Computed values

ZrHfO4 (Cmmm) by GW (G0W0 from PBE) → theoretical band gap 5.28 eV
SnGeSSe3 (P3m1), uniaxially strained by +2% along [1-100], zero transverse strain by HSE06 hybrid DFT → theoretical band gap 0.60 eV
LiCH3O3 (Pna2_1), at a pressure of 4 GPa by r2SCAN+rVV10 → theoretical band gap 5.63 eV
Pt4SeS7, 2D slab, in-plane ε_xx = ε_yy = +2% by HSE06@PBE → theoretical band gap 2.30 eV
HfScAuGa (F-43m), cell parameters taken from LuScAuGa by r2SCAN meta-GGA → theoretical band gap 0.00 eV
ZrGe2SiO8 (C2) by HSE06@PBE → theoretical band gap 6.17 eV
FeMn3 (Pmmm) by SCAN (remark: doubtful) → theoretical band gap 0.00 eV
Ga2PAs (Pmn2_1), (001) plane strained biaxially by +2%, remaining dimensions unchanged by GW (G0W0 from PBE) → theoretical band gap 1.49 eV; vs experimental value: unstrained GaP0.5As0.5 (alloy, F-43m): band gap 2.05 eV